Computed values

F-43m InSb containing 4.5×10²⁰ cm⁻³ of Hg_In defects (3.12% of In sites) (periodic array of neutral dopants, at the undoped r2SCAN+rVV10 lattice, no spin-orbit coupling) was studied in DFT (r2SCAN) (remark: the same calculation in HSE06 missed its lab check), where its optical band gap widening equals 0.347 eV, its free-hole optical mass m_opt equals 0.373 m0 and its Drude plasma frequency equals 1.29 eV.